Simulation summary

crystal & symmetry & case & theory & frequency at 50% cumulative lattice thermal conductivity [cm⁻¹] & frequency at 90% cumulative lattice thermal conductivity [cm⁻¹] \\
\hline
Y2TeO6 & P212121 & at 300 K & r2SCAN & 59 & 117 \\